First-principles data

Zn2STe (R3m) (+2% biaxial strain in the (10-10) plane) was studied in PET-OMAD-S+D3(BJ) (machine-learned potential), where its strain energy per atom equals 6.042 meV per atom and its direction-averaged in-plane stress σip (positive for tension) equals 2.110 GPa. Ir4P4Te3S (#146) ((0001) biaxial strain, ε = +3%) was studied in BLYP, where its strain energy per atom equals 22.73 meV per atom and its direction-averaged in-plane stress σip (positive for tension) equals 6.008 GPa. Ge2N2O (#36) ((001) biaxial strain, ε = -0.8%) was studied in GGA-PBEsol, where its strain energy per atom equals 1.026 meV per atom and its direction-averaged in-plane stress σip (positive for tension) equals -1.491 GPa. CaF2-type PtAl2 (+2.4% strain along [111], no Poisson relaxation) was studied in MEAM (force field), where its strain energy per atom equals 7.449 meV per atom and its uniaxial stress σ (positive in tension) equals 5.365 GPa. K2NiF4-type Ca2SiO4 (#139) ((100) biaxial strain, ε = +1%) was studied in GGA-PBEsol, where its strain energy per atom equals 2.087 meV per atom and its direction-averaged in-plane stress σip (positive for tension) equals 3.206 GPa. Within r²SCAN+D3(BJ), GaS (R-3m) (-0.5% uniaxial strain along [0001]) is found to have a strain energy per atom of 0.150 meV per atom and a uniaxial stress σ (positive in tension) of -0.252 GPa. Within SevenNet-0 (machine-learned potential), Sn3Si7 (#119) ((001) biaxial strain, ε = -1.5%) (remark: doubtful: it relaxed to a cell whose proportions differ from the given one's by over 8%) is found to have a strain energy per atom of 2.640 meV per atom and a direction-averaged in-plane stress σip (positive for tension) of -1.179 GPa. Within GFN1-xTB (tight binding), WMoS4 (#187) (-1% uniaxial deformation along [11-20]) (remark: doubtful: it relaxed to a cell whose proportions differ from the given one's by over 8%) is found to have a strain energy per atom of 0.920 meV per atom and a uniaxial stress σ (positive in tension) of -1.732 GPa. Ti3Co2Cu (P4/mmm) (+3% biaxial strain in the (001) plane) was studied in EAM (force field), where its strain energy per atom equals 2.819 meV per atom and its direction-averaged in-plane stress σip (positive for tension) equals 1.369 GPa. Within optB88-vdW, greenockite (CdS) (+1% uniaxial deformation along [0001]) is found to have a strain energy per atom of 0.406 meV per atom and a uniaxial stress σ (positive in tension) of 0.627 GPa. Pb2AlTaO6 (#225) ((001) biaxial strain, ε = -1%) was studied in r2SCAN meta-GGA, where its strain energy per atom equals 2.604 meV per atom and its direction-averaged in-plane stress σip (positive for tension) equals -3.263 GPa. Within r²SCAN+D3(BJ), Bi4SOSe2Cl4 (#8) (+4.5% uniaxial deformation along [001]) is found to have a strain energy per atom of 3.415 meV per atom and a uniaxial stress σ (positive in tension) of 0.914 GPa. Al3InS6 (#8) ((001) biaxial strain, ε = +2%) was studied in SCAN+rVV10, where its strain energy per atom equals 4.691 meV per atom and its direction-averaged in-plane stress σip (positive for tension) equals 1.526 GPa. Ag4TiTe4 (#121) (-4.5% (110) biaxial strain, out-of-plane dimension fixed) was studied in GGA-PBEsol, where its strain energy per atom equals 45.53 meV per atom and its direction-averaged in-plane stress σip (positive for tension) equals -6.519 GPa. Si7Ge9 (#156) (+0.8% uniaxial deformation along [0001]) was studied in PET-OMat-S (machine-learned potential), where its strain energy per atom equals 0.642 meV per atom and its uniaxial stress σ (positive in tension) equals 1.204 GPa. FeSi-type RuSi (P213) (+1% uniaxial strain along [110]) was studied in r2SCAN meta-GGA, where its strain energy per atom equals 1.213 meV per atom and its uniaxial stress σ (positive in tension) equals 2.976 GPa.